First-principles data

When TiVMo2 (No. 225) is calculated with DFT-r2SCAN, the shear modulus is 30 GPa and the Young's modulus is 87 GPa. When Ca12RhV7O32 (No. 1) is calculated with DFT-r2SCAN, the shear modulus is 32 GPa and the Young's modulus is 86 GPa. We ran DFT-r2SCAN on NaLa(CO3)2 (No. 26) and found that its shear modulus is 34 GPa and its Young's modulus is 88 GPa. We ran r2SCAN+rVV10 on AgCuIn2S4 (No. 82) and found that its shear modulus is 19 GPa and its Young's modulus is 53 GPa. We ran DFT-r2SCAN on Mg4Au3Ge (No. 123) and found that its shear modulus is 25 GPa and its Young's modulus is 68 GPa. We ran DFT-PBEsol on Ni2TiSn (No. 225) and found that its shear modulus is 42 GPa and its Young's modulus is 116 GPa. We ran r2SCAN+rVV10 on Ta5Ge3B (No. 193) and found that its shear modulus is 128 GPa and its Young's modulus is 322 GPa. We ran DFT-r2SCAN on ZrCd (No. 129) and found that its shear modulus is 34 GPa and its Young's modulus is 91 GPa. We ran DFT-r2SCAN on AgBS2 (No. 122) and found that its shear modulus is 27 GPa and its Young's modulus is 73 GPa. We ran r2SCAN+U on LiMn2F7 (No. 15) and found that its shear modulus is 32 GPa and its Young's modulus is 78 GPa. We ran DFT-r2SCAN on Mn3CoB4 (No. 6) and found that its shear modulus is 176 GPa and its Young's modulus is 430 GPa. We ran DFT-PBEsol on Zr6Pd7Al16 (No. 225) and found that its shear modulus is 85 GPa and its Young's modulus is 211 GPa. We ran DFT-r2SCAN on Ge5Te6 (No. 12) and found that its shear modulus is 15 GPa and its Young's modulus is 40 GPa. When Ba4Bi2O (I4/mmm) is calculated with DFT-r2SCAN, the shear modulus is 21 GPa and the Young's modulus is 54 GPa. We ran r2SCAN+rVV10 on Ca5ZnO6 (No. 12) and found that its shear modulus is 73 GPa and its Young's modulus is 183 GPa. We ran r2SCAN+rVV10 on Rb4OBr2 (No. 189) and found that its shear modulus is 7 GPa and its Young's modulus is 20 GPa.